## otherwise clean GaP(001) 2×4 surface with mixed dimers, reaction AsH3(g) + Cl* → AsH2* + HCl(g) (exchange with a surface group; the molecule's H atom bonds to the surface group's Cl atom, and the rest of the molecule stays on the surface) at a surface Ga atom, adsorbate on an adjacent P: H, cell area: 2.36 nm²
HSE06-D3(BJ)//r2SCAN+rVV10 results
remark: not checked against measurements; the barrier may be largely the molecule's release from another site
activation barrier (from the adsorbed state): 1.27 eV
transition-state energy (relative to the separated reactants): 0.26 eV
reverse barrier (from the adsorbed state): 1.36 eV
overall barrier (largest rise from any state to a later one, desorption included): 1.57 eV

## otherwise H-covered diamond(001)-2×1, reaction C2H2(g) → C2H2* (addition to dangling bonds; one C atom bonds to the bare site) at a bare C atom, a neighbouring C bears H, 1.01 nm² cell
ωB97M-V//r2SCAN+rVV10 results
remark: r2SCAN+rVV10 missed its lab check on barriers
activation barrier (from the adsorbed state): 0.31 eV
transition-state energy (relative to the separated reactants): 0.07 eV
reverse barrier: 1.52 eV

## otherwise clean AlN(11-20), reaction NH3(g) + Cl* → NH2* + HCl(g) (exchange with a surface group; the molecule's H atom bonds to the surface group's Cl atom, and the rest of the molecule stays on the surface) at a surface Al atom, adsorbate on an adjacent N: H, cell area: 1.07 nm²
rev-vdW-DF2//r2SCAN+rVV10 results
remark: not checked against measurements; a lower path may exist; no saddle was found
activation barrier (from the adsorbed state): 2.58 eV

## β-Si3N4(0001) functionalized with 6.0 NH2 and 6.0 NH per square nanometer, reaction N-H* + SiMe4 → N-SiMe3* + CH4 (first ligand exchange), simulation cell of area 1.50 nm²
rev-vdW-DF2//r2SCAN+rVV10 results
remark: r2SCAN+rVV10 missed its lab check on barriers
activation barrier (from the adsorbed state): 2.33 eV
transition-state energy (relative to the separated reactants): 1.94 eV
reverse barrier (from the adsorbed products): 2.97 eV
overall barrier (largest rise from any state to a later one, desorption included): 2.33 eV

## bare GaAs(110) facet, reaction N2H4 → NHNH2* + H* (dissociative adsorption), surface supercell of 1.35 nm²
r2SCAN+rVV10 results
remark: this method missed its lab check on barriers
activation barrier (from the adsorbed state): 1.84 eV
transition-state energy (relative to the separated reactants): 0.39 eV
reverse barrier: 0.94 eV

## Ge(100)-(2×1), with one Br on each dimer atom, etch step (*Ge)2(*GeBr)GeBr + H2O(g) + H2O(g) → (*Ge)2(*GeBr)Ge(OH) + HBr(g) + H2O(g) (H2O replacing Br, with a second H2O as the proton's relay), 1.28 nm² cell
rev-vdW-DF2//r2SCAN+rVV10 results
remark: r2SCAN+rVV10 missed its lab check on barriers; the saddle may be that of another motion
activation barrier (from the adsorbed state): 1.03 eV
transition-state energy (relative to the separated reactants): 0.14 eV
reverse barrier (from the adsorbed products): 0.13 eV
overall barrier (largest rise from any state to a later one, desorption included): 1.63 eV

## clean GaN(10-10), reaction Ga(CH3)3(g) → Ga(CH3)2* + CH3* (dissociative adsorption; Ga(CH3)2 goes to the N atom and CH3 to the Ga atom) at two top atoms that face each other across a trough (bare Ga and bare N), 1.32 nm² cell
r2SCAN+rVV10 results
remark: this method missed its lab check on barriers
activation barrier (from the adsorbed state): 0.02 eV
transition-state energy (relative to the separated reactants): -1.65 eV
reverse barrier: 0.36 eV

## low-cristobalite SiO2(101) with 4.9 single silanol groups per square nanometre, reaction O-Mn(C5H5)* + H2 → O-MnH* + CpH (co-reactant's ligand exchange; following O-H* + MnCp2 → O-Mn(C5H5)* + CpH; the grafted Mn is bonded to one O and one OH of the surface), surface supercell of 1.63 nm²
ωB97M-V//r2SCAN+rVV10 results
remark: r2SCAN+rVV10 missed its lab check on barriers; a lower path may exist; a second program differs on some of this step's energies; the reference surface isn't in its lowest form; the reference surface relaxed to a lower form
activation barrier (from the adsorbed state): 1.34 eV
transition-state energy (relative to the separated reactants): 1.25 eV
reverse barrier (from the adsorbed products): 0.82 eV
overall barrier (largest rise from any state to a later one, desorption included): 1.34 eV

## H-covered Si(111) with one adatom bound to each topmost Si, etch step (*Si)2SiI2 + I2(g) → (*Si)SiI3 + *SiI (I2 breaking the Si-Si back bond; once the site has reacted with 1 HI), in-plane cell area of 1.15 nm²
HSE06-D3(BJ)//r2SCAN+rVV10 results
remark: r2SCAN+rVV10 missed its lab check on barriers; a lower path may exist; other bonds change too; the saddle covers only part of the step
activation barrier (from the adsorbed state): 1.98 eV
transition-state energy (relative to the separated reactants): 1.26 eV
reverse barrier (from an intermediate): 0.23 eV
overall barrier (largest rise from any state to a later one): 1.98 eV

## (010) facet of YF3, ligand transfer F* + Si(CH3)4 → CH3* + SiF(CH3)3, which hands CH3 to a top Y atom (originally bonded to 8 F), cell area 1.66 nm²
RPBE//r2SCAN+rVV10 results
remark: r2SCAN+rVV10 missed its lab check on barriers
activation barrier (from the adsorbed state): 2.66 eV
transition-state energy (relative to the separated reactants): 3.12 eV
reverse barrier (from the adsorbed products): 1.43 eV
overall barrier (largest rise from any state to a later one, desorption included): 3.12 eV

## bare (110)-oriented In0.5Ga0.5As substrate, etch step *Ga + *AsH2 + HF(g) → *Ga-F + AsH3(g) (HF turning AsH2 into AsH3, with its F going to Ga; once the site has reacted with 2 HF), in-plane cell area of 1.46 nm²
r2SCAN+rVV10 results
remark: not checked against measurements; a higher saddle may lie on the way; the alloy is an ordered stand-in; the saddle covers only a later part of the step
activation barrier (from the adsorbed state): 0.42 eV
transition-state energy (relative to the separated reactants): -0.13 eV

## fluorinated wurtzite ZnO(10-10) with 11.9 F/nm², ligand transfer F* + WCl6 → Cl* + WFCl5, which hands Cl to a top Zn atom (originally bonded to 4 F and 1 O), cell area 1.34 nm²
RPBE//r2SCAN+rVV10 results
remark: r2SCAN+rVV10 missed its lab check on barriers; the surface is metastable, as it has a lower form
activation barrier (from the adsorbed state): 0.92 eV
transition-state energy (relative to the separated reactants): 1.51 eV
reverse barrier (from the adsorbed products): 0.60 eV
overall barrier (largest rise from any state to a later one, desorption included): 1.51 eV

## Mo(110) with 8.0 F/nm² on the terrace, etch step *MoF5 + *F → MoF6(g) (the Mo is an adatom, and takes F from the terrace), cell area 1.12 nm²
r2SCAN+rVV10 results
remark: not checked against measurements; a higher saddle may lie on the way; a lower path may exist; the saddle may be that of another motion
activation barrier: 1.22 eV
overall barrier (largest rise from any state to a later one, desorption included): 4.75 eV

## hydroxylated Al2O3(0001) of the α phase, with 15.3 bridging OH groups per nm², reaction O-TiCl3* + H2O → O-TiCl2(OH)* + HCl (co-reactant's ligand exchange; following O-H* + TiCl4 → O-TiCl3* + HCl; the grafted Ti is bonded to one O and two OH of the surface), simulation cell of area 1.37 nm²
rev-vdW-DF2//r2SCAN+rVV10 results
remark: r2SCAN+rVV10 missed its lab check on barriers
activation barrier (from the adsorbed state): 0.83 eV
transition-state energy (relative to the separated reactants): 0.08 eV
reverse barrier (from the adsorbed products): 0.44 eV
overall barrier (largest rise from any state to a later one, desorption included): 0.98 eV

## OH-terminated amorphous HfO2 (6.7 OH/nm²), reaction O-H* + TaCl5 → O-TaCl4* + HCl (first ligand exchange), surface supercell of 1.19 nm²
RPBE//r2SCAN+rVV10 results
remark: r2SCAN+rVV10 missed its lab check on barriers; a higher saddle may lie on the way; one patch of a glass that a learned potential made; the saddle covers only a later part of the step; the saddle may be that of another motion
activation barrier (largest rise from a minimum to a saddle): 0.69 eV
transition-state energy (relative to the separated reactants): -0.13 eV
overall barrier (largest rise from any state to a later one, desorption included): 0.69 eV

## otherwise clean InP(110) surface, reaction C2H5* + H* → C2H6(g) (recombinative desorption) at two bonded surface atoms (In-C2H5 and P-H), surface supercell of 1.47 nm²
HSE06-D3(BJ)//r2SCAN+rVV10 results
remark: r2SCAN+rVV10 missed its lab check on barriers; a higher saddle may lie on the way
activation barrier: 1.78 eV
reverse barrier (from the adsorbed products): 2.18 eV